Zr$_{2}$InN in P6$_{3}$/mmc, point defect $\mathrm{F_{i}}$ / r2SCAN meta-GGA / interstitial fluorine binding energy: 2.67 eV / relaxation volume Ω$_{rel}$ of an interstitial fluorine atom: 8.4 Å3 / F-induced change in net cell magnetic moment (one atom added): 0.00 μ_B
Nb2Mo2AlC3 in P63/mmc, interstitial F / r2SCAN meta-GGA / interstitial fluorine binding energy: 2.69 eV / relaxation volume Ω$_{rel}$ of an interstitial fluorine atom: 6.7 Å3 / F-induced change in net cell magnetic moment (one atom added): 0.00 μ_B
MgZr$_{4}$N$_{5}$ in I4/m, point defect $\mathrm{F_{i}}$ / GGA-PBEsol / interstitial fluorine binding energy: 0.22 eV / relaxation volume Ω$_{rel}$ of an interstitial fluorine atom: 10.9 Å3 / F-induced change in net cell magnetic moment (one atom added): 0.00 μ_B
monoclinic ZrO$_{2}$ in P2$_{1}$/c, point defect $\mathrm{F_{i}}$ / r2SCAN meta-GGA / interstitial fluorine binding energy: 0.23 eV / relaxation volume Ω$_{rel}$ of an interstitial fluorine atom: -0.2 Å3 / F-induced change in net cell magnetic moment (one atom added): 1 μ_B
VTe$_{4}$ in P4/mcc, point defect $\mathrm{F_{i}}$ / r2SCAN+rVV10 (remark: with the framework broken) / interstitial fluorine binding energy: 1.65 eV
Zr$_{5}$CN$_{4}$ in R$\bar{3}$m, point defect $\mathrm{F_{i}}$ / r2SCAN meta-GGA / interstitial fluorine binding energy: 0.59 eV / relaxation volume Ω$_{rel}$ of an interstitial fluorine atom: 11.3 Å3 / F-induced change in net cell magnetic moment (one atom added): 0.00 μ_B
Mg$_{17}$GaAl$_{11}$ in Cm, point defect $\mathrm{F_{i}}$ / r2SCAN meta-GGA / interstitial fluorine binding energy: 4.23 eV / relaxation volume Ω$_{rel}$ of an interstitial fluorine atom: 11.5 Å3 / F-induced change in net cell magnetic moment (one atom added): 0.00 μ_B
Sc$_{5}$As$_{4}$Te in Immm, point defect $\mathrm{F_{i}}$ / r2SCAN meta-GGA / interstitial fluorine binding energy: 2.40 eV / relaxation volume Ω$_{rel}$ of an interstitial fluorine atom: 11.9 Å3 / F-induced change in net cell magnetic moment (one atom added): 0.00 μ_B
Sc$_{6}$N$_{5}$ in C2/m, point defect $\mathrm{F_{i}}$ / r2SCAN meta-GGA / interstitial fluorine binding energy: 5.86 eV / relaxation volume Ω$_{rel}$ of an interstitial fluorine atom: 0.1 Å3 / F-induced change in net cell magnetic moment (one atom added): 0.00 μ_B
Fe$_{2}$Pt in I4$_{1}$/amd, point defect $\mathrm{F_{i}}$ / r2SCAN meta-GGA / interstitial fluorine binding energy: 2.09 eV / relaxation volume Ω$_{rel}$ of an interstitial fluorine atom: 9.1 Å3 / F-induced change in net cell magnetic moment (one atom added): 0.56 μ_B
TiTa$_{2}$C$_{2}$ in C2/c, point defect $\mathrm{F_{i}}$ / r2SCAN meta-GGA / interstitial fluorine binding energy: 2.79 eV / relaxation volume Ω$_{rel}$ of an interstitial fluorine atom: 4.8 Å3 / F-induced change in net cell magnetic moment (one atom added): 0.00 μ_B
Zr$_{3}$SiO$_{8}$ in I$\bar{4}$2m, point defect $\mathrm{F_{i}}$ / r2SCAN meta-GGA / interstitial fluorine binding energy: -0.70 eV / relaxation volume Ω$_{rel}$ of an interstitial fluorine atom: 8.9 Å3 / F-induced change in net cell magnetic moment (one atom added): 1 μ_B
In$_{3}$Te$_{2}$ in R$\bar{3}$m, point defect $\mathrm{F_{i}}$ / r2SCAN+rVV10 / interstitial fluorine binding energy: 3.02 eV / relaxation volume Ω$_{rel}$ of an interstitial fluorine atom: 19.6 Å3 / F-induced change in net cell magnetic moment (one atom added): 0.00 μ_B
Ti$_{7}$SiN$_{8}$ in Fm$\bar{3}$m, point defect $\mathrm{F_{i}}$ / r2SCAN meta-GGA (remark: with the framework broken) / interstitial fluorine binding energy: -0.19 eV
GdScO$_{2}$ in R$\bar{3}$m, point defect $\mathrm{F_{i}}$ / r2SCAN meta-GGA (remark: with one O atom pushed out of its site, with the framework broken) / interstitial fluorine binding energy: 5.97 eV
Ti$_{2}$InN MAX phase, point defect $\mathrm{F_{i}}$ / r2SCAN meta-GGA / interstitial fluorine binding energy: 2.17 eV / relaxation volume Ω$_{rel}$ of an interstitial fluorine atom: 12.6 Å3 / F-induced change in net cell magnetic moment (one atom added): 0.00 μ_B
ScMgAl$_{2}$ in P4/mmm, point defect $\mathrm{F_{i}}$ / BEEF-vdW / interstitial fluorine binding energy: 2.67 eV / relaxation volume Ω$_{rel}$ of an interstitial fluorine atom: 11.6 Å3 / F-induced change in net cell magnetic moment (one atom added): 0.00 μ_B
PrMg$_{5}$ in P6/mmm, point defect $\mathrm{F_{i}}$ / r2SCAN meta-GGA (remark: 4f moments left out) / interstitial fluorine binding energy: 4.55 eV / relaxation volume Ω$_{rel}$ of an interstitial fluorine atom: 9.1 Å3 / F-induced change in net cell magnetic moment (one atom added): 0.00 μ_B
orthorhombic Gd$_{2}$TiO$_{5}$, point defect $\mathrm{F_{i}}$ / r2SCAN meta-GGA / interstitial fluorine binding energy: 1.37 eV / relaxation volume Ω$_{rel}$ of an interstitial fluorine atom: 1.5 Å3 / F-induced change in net cell magnetic moment (one atom added): 0.99 μ_B
Zr$_{5}$Al$_{3}$N in P6$_{3}$/mcm, point defect $\mathrm{F_{i}}$ / r2SCAN meta-GGA (remark: with a doubt in its output) / interstitial fluorine binding energy: 3.17 eV
Sc2NiAl8 in P4/mmm, interstitial F / r2SCAN meta-GGA / interstitial fluorine binding energy: 2.41 eV / relaxation volume Ω$_{rel}$ of an interstitial fluorine atom: 6.8 Å3 / F-induced change in net cell magnetic moment (one atom added): 0.00 μ_B
L12 ScAl$_{3}$, point defect $\mathrm{F_{i}}$ / r2SCAN meta-GGA / interstitial fluorine binding energy: 2.11 eV / relaxation volume Ω$_{rel}$ of an interstitial fluorine atom: 13.7 Å3 / F-induced change in net cell magnetic moment (one atom added): 0.00 μ_B
CoAl$_{2}$ in Fd$\bar{3}$m, point defect $\mathrm{F_{i}}$ / r2SCAN meta-GGA / interstitial fluorine binding energy: 2.15 eV / relaxation volume Ω$_{rel}$ of an interstitial fluorine atom: 8.7 Å3 / F-induced change in net cell magnetic moment (one atom added): 0.00 μ_B
Ta$_{4}$N$_{5}$ in I4/m, point defect $\mathrm{F_{i}}$ / r2SCAN meta-GGA / interstitial fluorine binding energy: 0.10 eV / relaxation volume Ω$_{rel}$ of an interstitial fluorine atom: 6.2 Å3 / F-induced change in net cell magnetic moment (one atom added): 0.00 μ_B
Ti$_{5}$Ge$_{4}$ in Pnma, point defect $\mathrm{F_{i}}$ / r2SCAN meta-GGA / interstitial fluorine binding energy: 2.11 eV / relaxation volume Ω$_{rel}$ of an interstitial fluorine atom: 9.3 Å3 / F-induced change in net cell magnetic moment (one atom added): 0.00 μ_B
HfZrO$_{4}$ in P2$_{1}$/c, point defect $\mathrm{F_{i}}$ / SCAN / interstitial fluorine binding energy: -0.06 eV / relaxation volume Ω$_{rel}$ of an interstitial fluorine atom: 0.2 Å3 / F-induced change in net cell magnetic moment (one atom added): 1 μ_B
Zr2GaC in P63/mmc, interstitial F / revTPSS / interstitial fluorine binding energy: 3.48 eV / relaxation volume Ω$_{rel}$ of an interstitial fluorine atom: 3.4 Å3 / F-induced change in net cell magnetic moment (one atom added): 0.00 μ_B
Sc$_{3}$Ru$_{2}$Zn in P4/mmm, point defect $\mathrm{F_{i}}$ / r2SCAN meta-GGA / interstitial fluorine binding energy: 3.50 eV / relaxation volume Ω$_{rel}$ of an interstitial fluorine atom: 8.7 Å3 / F-induced change in net cell magnetic moment (one atom added): 0.00 μ_B
Sc$_{4}$SiS$_{3}$ in I4/mmm, point defect $\mathrm{F_{i}}$ / r2SCAN meta-GGA / interstitial fluorine binding energy: 2.48 eV / relaxation volume Ω$_{rel}$ of an interstitial fluorine atom: 13.6 Å3 / F-induced change in net cell magnetic moment (one atom added): 0.00 μ_B
TaRh4Zn3 in P4/mmm, interstitial F / r2SCAN meta-GGA / interstitial fluorine binding energy: -1.05 eV / relaxation volume Ω$_{rel}$ of an interstitial fluorine atom: 15.1 Å3 / F-induced change in net cell magnetic moment (one atom added): 0.00 μ_B
Ta$_{3}$Ga$_{2}$N in P4$_{1}$32, point defect $\mathrm{F_{i}}$ / r2SCAN meta-GGA / interstitial fluorine binding energy: 0.49 eV / relaxation volume Ω$_{rel}$ of an interstitial fluorine atom: 11.1 Å3 / F-induced change in net cell magnetic moment (one atom added): 0.00 μ_B
MoNiP$_{2}$ in P6$_{3}$/mmc, point defect $\mathrm{F_{i}}$ / r2SCAN meta-GGA / interstitial fluorine binding energy: -0.49 eV / relaxation volume Ω$_{rel}$ of an interstitial fluorine atom: 10.0 Å3 / F-induced change in net cell magnetic moment (one atom added): 0.00 μ_B